Calculated properties

According to PET-OMat-S (machine-learned potential), NiCu4Al2 (space group R3m) has an isotropic shear modulus μ (Hill approximation) of 44.23 GPa, a VRH Young's modulus of 118.9 GPa, an elastic modulus C11 of 186.3 GPa, an elastic modulus C12 of 94.93 GPa, an elastic modulus C13 of 84.46 GPa and an elastic modulus C33 of 247.2 GPa.

According to PET-OMat-S (machine-learned potential), rhombohedral InGaAl2O6 (space group R3) ((0001)-plane biaxial strain: +1.6%, cell clamped out of plane) has a strain energy of 7.902 meV per atom and a mean in-plane normal stress in the tension-positive convention of 7.592 GPa.

According to DFT (PBE), trigonal Ca3Ni2Zn2Si4 (space group P-3m1) has a magnetic moment of 0.00 μ_B/atom.

According to MACE-MPA-0 (machine-learned potential), trigonal YSc5N6 (space group P-3m1) has an enthalpy of formation of -1.89 eV/atom.